DFT results

According to r²SCAN, Ag3Zr (space group P4/nmm, no. 129) has a D(E) averaged from about 0.2 eV below to about 0.2 eV above EF of 0.470 states/eV per atom.